Calculated properties

Ba2AuInCl8 [P4mm] | PBE+D3(BJ) | volume: 29.0 Å3/atom